First-principles data

Formula; Symmetry; Case; experiment; Theory; Remark; Result
trigonal TiSnO; #156; keeping the HfSnO lattice; -; PBEsol+DMFT; -; "largest lasting moment of a d shell in the paramagnet 0.332 μB; largest instantaneous moment of a d shell 1.440 μB; mass enhancement of the quasiparticles 1.402"
ilmenite-type ZnSiO3; R-3; -; -; GGA-PBEsol; -; calculated smallest direct gap 4.110 eV
trigonal Zr3S2Se2Te2; #156; -; -; r²SCAN+rVV10; -; density of states within about 0.2 eV of the Fermi level 0.177 states/eV per atom
tetragonal Cd2HgZnTe4; #115; -; -; AM05; doubtful: it includes the strain energy of another functional's geometry; formation energy -0.34 eV per atom
trigonal Mn2SnNi9; #164; -; -; HSE06 hybrid DFT; -; volume 12.1 Å³ per atom
cubic Sc2NiZn; #225; -; -; PET-OMat-S (machine-learned potential); -; volume 17.2 Å³ per atom
monoclinic calcium tellurate; #13; -; -; GGA-PBEsol; -; formation energy -1.84 eV per atom
orthorhombic Ga2AlN2As; #44; -; -; r2SCAN meta-GGA; -; formation energy -0.55 eV per atom
MgWSe4; C2/c; -; -; DFT-LDA; -; volume 23.5 Å³ per atom
orthorhombic Hf2SiGe; #38; -; -; HSE06 hybrid DFT; -; calculated band gap 0.00 eV
half-Heusler TaIrSn; -; -; -; PET-OMAD-S (machine-learned potential); -; bulk modulus 199 GPa
In5B2PSb6; R3m; -; -; r2SCAN meta-GGA; -; formation energy 0.10 eV per atom
tetragonal Ta4CoSi; #97; uniaxial strain ∥ [110]: -0.8%; -; PET-OMat-S (machine-learned potential); -; lowest optical phonon at the zone centre (negative if imaginary) 73.85 cm⁻¹
Ni3Pd; Pm-3m; on the lattice of Ni3Fe; -; PBEsol+SOC; -; "density of states within about 0.2 eV of the Fermi level 1.569 states/eV per atom; mean Fermi velocity 2.163 10⁵ m/s; largest spin moment on one atom 0.699 μB"
tetragonal rubidium telluride; #129; -; Rb2Te (phase not stated): band gap 3.3 eV; DD-r²SCANH; -; calculated band gap 3.29 eV
tetragonal AuFeI4; #82; -; -; HSE06 hybrid DFT; not the ground state; calculated band gap 1.32 eV